Simulation summary

Calculations on CrCo₃S₄ (P-43m) with PET-OMat-S (machine-learned potential) yield a mean atomic volume of 17 Å³ per atom.
Calculations on NaBGeO₄ (I-4) with DFT-PBEsol yield a mean atomic volume of 11 Å³ per atom.